Calculated properties

Formula	System	Method	Remark	Result
ferroelectric Pca2_1 Hf$_{0.5}$Zr$_{0.5}$O$_2$(001) film sandwiched between V-terminated VN(111) electrodes under short-circuit conditions	8 cation planes thick, ordered alloy, rock-salt VN strained to fit the film, abrupt single-domain model, polarization counted from cubic fluorite, at the interface that the polarization points toward	r²SCAN+rVV10	not checked against measurements	interlayer spacing between the last cation layer of the film and the first electrode layer 2.49 Å; rumpling of the electrode's first atomic plane 0.28 Å; Q$_{Bader}$/A of the electrode's nearer half 1.63 e/nm²; average Bader charge of the film's outermost O atoms -1.33 e; greatest out-of-plane protrusion of the film's O atoms past its interfacial cation layer 0.97 Å
(0001)-oriented wurtzite AlN between short-circuited (110)-oriented CoAl electrodes	8 cation planes thick, CsCl-type CoAl strained to fit the film, abrupt single-domain model, at the interface that the polarization points toward	r²SCAN+rVV10	not checked against measurements	interlayer spacing between the last cation layer of the film and the first electrode layer 2.44 Å; rumpling of the electrode's first atomic plane 0.15 Å; Q$_{Bader}$/A of the electrode's nearer half -5.44 e/nm²; average Bader charge of the film's outermost N atoms -2.40 e; greatest out-of-plane protrusion of the film's N atoms past its interfacial cation layer -0.60 Å
ferroelectric Pca2_1 Hf$_{0.5}$Zr$_{0.5}$O$_2$(001) film sandwiched between Ta-terminated TaC(111) electrodes under short-circuit conditions	8 cation planes thick, ordered alloy, rock-salt TaC strained to fit the film, abrupt single-domain model, polarization counted from cubic fluorite, at the interface that the polarization points toward	r²SCAN+rVV10	not checked against measurements	interlayer spacing between the last cation layer of the film and the first electrode layer 2.63 Å; rumpling of the electrode's first atomic plane 0.16 Å; Q$_{Bader}$/A of the electrode's nearer half 1.07 e/nm²; average Bader charge of the film's outermost O atoms -1.33 e; greatest out-of-plane protrusion of the film's O atoms past its interfacial cation layer 0.92 Å
wurtzite Al$_{0.67}$Sc$_{0.33}$N(0001) capacitor with short-circuited Mo(110) electrodes	10 cation planes thick, ordered alloy with zigzag chains of the rarer cation, bcc Mo strained to fit the film, abrupt single-domain model, at the interface that the polarization points away from	r²SCAN+rVV10	not checked against measurements	interlayer spacing between the last cation layer of the film and the first electrode layer 2.55 Å; rumpling of the electrode's first atomic plane 0.28 Å; Q$_{Bader}$/A of the electrode's nearer half 3.39 e/nm²; average Bader charge of the film's outermost N atoms -2.02 e; greatest out-of-plane protrusion of the film's N atoms past its interfacial cation layer 0.86 Å
wurtzite Al$_{0.67}$Sc$_{0.33}$N(0001) capacitor with short-circuited Pt(111) electrodes	8 cation planes thick, ordered alloy with zigzag chains of the rarer cation, fcc Pt strained to fit the film, abrupt single-domain model, with Al in place of all the outermost cations at its top interface, polarized toward the top interface, at the interface that the polarization points toward	r²SCAN+rVV10	not checked against measurements	interlayer spacing between the last cation layer of the film and the first electrode layer 2.32 Å; rumpling of the electrode's first atomic plane 0.11 Å; Q$_{Bader}$/A of the electrode's nearer half -5.82 e/nm²; average Bader charge of the film's outermost N atoms -2.28 e; greatest out-of-plane protrusion of the film's N atoms past its interfacial cation layer -0.39 Å
a shorted capacitor of tetragonal (P4mm) BaTiO3 (001) between SrO-ended SrRuO3(001) electrodes	17 cation planes thick, ending in TiO2, at -2% biaxial strain, cubic perovskite SrRuO3 strained to fit the film, abrupt single-domain model, at the interface that the polarization points toward	r²SCAN+rVV10	not checked against measurements	interlayer spacing between the last cation layer of the film and the first electrode layer 1.89 Å; rumpling of the electrode's first atomic plane 0.13 Å; Q$_{Bader}$/A of the electrode's nearer half 0.64 e/nm²; average Bader charge of the film's outermost O atoms -1.30 e; greatest out-of-plane protrusion of the film's O atoms past its interfacial cation layer -0.12 Å
a shorted capacitor of polar (Pca21) Hf0.5Zr0.5O2 (111) between Ru(0001) electrodes	6 cation planes thick, ordered alloy, at +1% biaxial strain, hcp Ru strained to fit the film, abrupt single-domain model, polarization counted from cubic fluorite, at the interface that the polarization points away from	r²SCAN+rVV10	not checked against measurements	interlayer spacing between the last cation layer of the film and the first electrode layer 2.85 Å; rumpling of the electrode's first atomic plane 0.16 Å; Q$_{Bader}$/A of the electrode's nearer half 1.27 e/nm²; average Bader charge of the film's outermost O atoms -1.24 e; greatest out-of-plane protrusion of the film's O atoms past its interfacial cation layer 0.96 Å
a shorted capacitor of tetragonal (P4mm) KNbO3 (001) between SrO-ended SrNbO3(001) electrodes	17 cation planes thick, ending in NbO2, cubic perovskite SrNbO3 strained to fit the film, abrupt single-domain model, at the interface that the polarization points toward	r²SCAN+rVV10	not checked against measurements	interlayer spacing between the last cation layer of the film and the first electrode layer 2.08 Å; rumpling of the electrode's first atomic plane 0.16 Å; Q$_{Bader}$/A of the electrode's nearer half 1.96 e/nm²; average Bader charge of the film's outermost O atoms -1.31 e; greatest out-of-plane protrusion of the film's O atoms past its interfacial cation layer 0.25 Å
short-circuited Au(001)/BaTiO$_3$(001)/Au(001) capacitor with a tetragonal P4mm film	17 cation planes thick, ending in BaO, fcc Au strained to fit the film, abrupt single-domain model, at the interface that the polarization points toward	r²SCAN+rVV10	not checked against measurements	interlayer spacing between the last cation layer of the film and the first electrode layer 3.22 Å; rumpling of the electrode's first atomic plane 0.16 Å; Q$_{Bader}$/A of the electrode's nearer half -1.39 e/nm²; average Bader charge of the film's outermost O atoms -1.25 e; greatest out-of-plane protrusion of the film's O atoms past its interfacial cation layer -0.12 Å
Cu/o-HfO$_2$/Cu stack in short circuit ((001)-oriented Pca2_1 film, (111)-oriented metal)	8 cation planes thick, fcc Cu strained to fit the film, abrupt single-domain model, polarization counted from cubic fluorite, at the interface that the polarization points away from	r²SCAN+rVV10	not checked against measurements; the electrode is strained by up to 5.3%	interlayer spacing between the last cation layer of the film and the first electrode layer 2.83 Å; rumpling of the electrode's first atomic plane 0.40 Å; Q$_{Bader}$/A of the electrode's nearer half 2.36 e/nm²; average Bader charge of the film's outermost O atoms -1.26 e; greatest out-of-plane protrusion of the film's O atoms past its interfacial cation layer 1.35 Å
tetragonal-phase (P4mm) PbZr$_{0.5}$Ti$_{0.5}$O$_3$(001) with RuO$_2$-terminated SrRuO$_3$(001) top and bottom contacts shorted together	17 cation planes thick, ending in PbO, ordered alloy, cubic perovskite SrRuO3 strained to fit the film, abrupt single-domain model, at the interface that the polarization points toward	r²SCAN+rVV10	not checked against measurements	interlayer spacing between the last cation layer of the film and the first electrode layer 1.58 Å; rumpling of the electrode's first atomic plane 0.15 Å; Q$_{Bader}$/A of the electrode's nearer half -3.07 e/nm²; average Bader charge of the film's outermost O atoms -1.19 e; greatest out-of-plane protrusion of the film's O atoms past its interfacial cation layer -0.35 Å
a shorted capacitor of tetragonal (P4mm) BaTiO3 (001) between Pt(001) electrodes	17 cation planes thick, ending in TiO2, at -3% biaxial strain, fcc Pt strained to fit the film, abrupt single-domain model, at the interface that the polarization points away from	r²SCAN+rVV10	not checked against measurements	interlayer spacing between the last cation layer of the film and the first electrode layer 2.25 Å; rumpling of the electrode's first atomic plane 0.00 Å; Q$_{Bader}$/A of the electrode's nearer half 0.81 e/nm²; average Bader charge of the film's outermost O atoms -1.14 e; greatest out-of-plane protrusion of the film's O atoms past its interfacial cation layer 0.12 Å
ferroelectric Pca2_1 ZrO$_2$(001) film sandwiched between Ta-terminated TaN(111) electrodes under short-circuit conditions	8 cation planes thick, rock-salt TaN strained to fit the film, abrupt single-domain model, polarization counted from cubic fluorite, at the interface that the polarization points away from	r²SCAN+rVV10	not checked against measurements; an electrode reconstructed	interlayer spacing between the last cation layer of the film and the first electrode layer 2.86 Å; rumpling of the electrode's first atomic plane 0.17 Å; Q$_{Bader}$/A of the electrode's nearer half 5.01 e/nm²; average Bader charge of the film's outermost O atoms -1.35 e; greatest out-of-plane protrusion of the film's O atoms past its interfacial cation layer 1.64 Å
short-circuited Pt(001)/PbTiO$_3$(001)/Pt(001) capacitor with a tetragonal P4mm film	25 cation planes thick, ending in TiO2, fcc Pt strained to fit the film, abrupt single-domain model, at the interface that the polarization points away from	r²SCAN+rVV10	not checked against measurements	interlayer spacing between the last cation layer of the film and the first electrode layer 2.35 Å; rumpling of the electrode's first atomic plane 0.00 Å; Q$_{Bader}$/A of the electrode's nearer half 1.62 e/nm²; average Bader charge of the film's outermost O atoms -1.09 e; greatest out-of-plane protrusion of the film's O atoms past its interfacial cation layer 0.28 Å
a shorted capacitor of polar (Pca21) Hf0.5Zr0.5O2 (001) between Nb-ended NbN(111) electrodes	8 cation planes thick, ordered alloy, rock-salt NbN strained to fit the film, abrupt single-domain model, polarization counted from cubic fluorite, at the interface that the polarization points away from	r²SCAN+rVV10	not checked against measurements; an electrode reconstructed	interlayer spacing between the last cation layer of the film and the first electrode layer 2.82 Å; rumpling of the electrode's first atomic plane 0.31 Å; Q$_{Bader}$/A of the electrode's nearer half 4.86 e/nm²; average Bader charge of the film's outermost O atoms -1.34 e; greatest out-of-plane protrusion of the film's O atoms past its interfacial cation layer 1.59 Å
ferroelectric Pca2_1 Hf$_{0.5}$Zr$_{0.5}$O$_2$(001) film sandwiched between Ti-terminated TiN(111) electrodes under short-circuit conditions	8 cation planes thick, ordered alloy, rock-salt TiN strained to fit the film, abrupt single-domain model, polarization counted from cubic fluorite, with Ti in place of all the outermost cations at its top interface, polarized toward the top interface, at the interface that the polarization points toward	r²SCAN+rVV10	not checked against measurements; the film became distorted at an interface; the film reconstructed here	interlayer spacing between the last cation layer of the film and the first electrode layer 2.56 Å; rumpling of the electrode's first atomic plane 0.13 Å; Q$_{Bader}$/A of the electrode's nearer half 6.95 e/nm²; average Bader charge of the film's outermost O atoms -1.36 e; greatest out-of-plane protrusion of the film's O atoms past its interfacial cation layer 1.47 Å
ferroelectric Pca2_1 ZrO$_2$(111) film sandwiched between W-terminated WN(0001) electrodes under short-circuit conditions	6 cation planes thick, NiAs-type WN strained to fit the film, abrupt single-domain model, polarization counted from cubic fluorite, at the interface that the polarization points away from	r²SCAN+rVV10	not checked against measurements	interlayer spacing between the last cation layer of the film and the first electrode layer 2.86 Å; rumpling of the electrode's first atomic plane 0.24 Å; Q$_{Bader}$/A of the electrode's nearer half 2.45 e/nm²; average Bader charge of the film's outermost O atoms -1.28 e; greatest out-of-plane protrusion of the film's O atoms past its interfacial cation layer 1.24 Å
(001)-oriented ferroelectric BaTiO$_3$ film (P4mm) sandwiched between short-circuited ruthenium-terminated RuAl(001) electrodes	16 cation planes thick, ending in TiO2 below and BaO above, CsCl-type RuAl strained to fit the film, abrupt single-domain model, polarized away from the top interface, at the interface that the polarization points toward	r²SCAN+rVV10	not checked against measurements; the electrode is strained by up to 5.9%	interlayer spacing between the last cation layer of the film and the first electrode layer 1.92 Å; rumpling of the electrode's first atomic plane 0.00 Å; Q$_{Bader}$/A of the electrode's nearer half 0.80 e/nm²; average Bader charge of the film's outermost O atoms -1.20 e; greatest out-of-plane protrusion of the film's O atoms past its interfacial cation layer -0.14 Å
a shorted capacitor of polar (Pca21) Hf0.5Zr0.5O2 (001) between W(110) electrodes	8 cation planes thick, ordered alloy, bcc W strained to fit the film, abrupt single-domain model, polarization counted from cubic fluorite, with Al in place of all the outermost cations and 1/2 O removed for each outermost cation at its top interface, polarized toward the top interface, at the interface that the polarization points away from	r²SCAN+rVV10	not checked against measurements	interlayer spacing between the last cation layer of the film and the first electrode layer 2.79 Å; rumpling of the electrode's first atomic plane 0.22 Å; Q$_{Bader}$/A of the electrode's nearer half 3.24 e/nm²; average Bader charge of the film's outermost O atoms -1.26 e; greatest out-of-plane protrusion of the film's O atoms past its interfacial cation layer 1.48 Å
Mo/o-Hf$_{0.5}$Zr$_{0.5}$O$_2$/Mo stack in short circuit ((001)-oriented Pca2_1 film, (110)-oriented metal)	8 cation planes thick, ordered alloy, bcc Mo strained to fit the film, abrupt single-domain model, polarization counted from cubic fluorite, with Nb in place of all the outermost cations and 1/2 O added for each outermost cation at its top interface, polarized away from the top interface, at the interface that the polarization points away from	r²SCAN+rVV10	not checked against measurements; the film reconstructed here	interlayer spacing between the last cation layer of the film and the first electrode layer 2.72 Å; rumpling of the electrode's first atomic plane 0.34 Å; Q$_{Bader}$/A of the electrode's nearer half 5.08 e/nm²; average Bader charge of the film's outermost O atoms -1.16 e; greatest out-of-plane protrusion of the film's O atoms past its interfacial cation layer 1.40 Å
wurtzite GaN(0001) capacitor with short-circuited Mo(110) electrodes	8 cation planes thick, bcc Mo strained to fit the film, abrupt single-domain model, at the interface that the polarization points away from	r²SCAN+rVV10	not checked against measurements	interlayer spacing between the last cation layer of the film and the first electrode layer 2.66 Å; rumpling of the electrode's first atomic plane 0.05 Å; Q$_{Bader}$/A of the electrode's nearer half 4.51 e/nm²; average Bader charge of the film's outermost N atoms -1.57 e; greatest out-of-plane protrusion of the film's N atoms past its interfacial cation layer 0.83 Å
slab of hexagonal wurtzite AlN(0001) in contact on both sides with the (0001) surface of short-circuited titanium electrodes	8 cation planes thick, hcp Ti strained to fit the film, single domain, at the interface that the polarization points away from	r²SCAN+rVV10	not checked against measurements; the electrode is strained by up to 5.9%; an interface reacted	interlayer spacing between the last cation layer of the film and the first electrode layer 2.08 Å; rumpling of the electrode's first atomic plane 0.00 Å; Q$_{Bader}$/A of the electrode's nearer half 26.70 e/nm²; average Bader charge of the film's outermost N atoms -1.87 e; greatest out-of-plane protrusion of the film's N atoms past its interfacial cation layer 3.19 Å
(001)-oriented ferroelectric PbTiO$_3$ film (P4mm) sandwiched between short-circuited iridium-terminated IrAl(001) electrodes	16 cation planes thick, ending in TiO2 below and PbO above, CsCl-type IrAl strained to fit the film, abrupt single-domain model, polarized toward the top interface, at the interface that the polarization points toward	r²SCAN+rVV10	not checked against measurements; the electrode is strained by up to 8.3%	interlayer spacing between the last cation layer of the film and the first electrode layer 2.66 Å; rumpling of the electrode's first atomic plane 0.03 Å; Q$_{Bader}$/A of the electrode's nearer half -1.85 e/nm²; average Bader charge of the film's outermost O atoms -1.15 e; greatest out-of-plane protrusion of the film's O atoms past its interfacial cation layer -0.49 Å
wurtzite Al$_{0.67}$Sc$_{0.33}$N(0001) capacitor with short-circuited Al(111) electrodes	8 cation planes thick, ordered alloy with zigzag chains of the rarer cation, fcc Al strained to fit the film, abrupt single-domain model, with 1/3 F added for each outermost cation at its top interface, polarized toward the top interface, at the interface that the polarization points away from	r²SCAN+rVV10	not checked against measurements; an electrode reconstructed	interlayer spacing between the last cation layer of the film and the first electrode layer 2.58 Å; rumpling of the electrode's first atomic plane 0.86 Å; Q$_{Bader}$/A of the electrode's nearer half 5.54 e/nm²; average Bader charge of the film's outermost N atoms -2.29 e; greatest out-of-plane protrusion of the film's N atoms past its interfacial cation layer 0.56 Å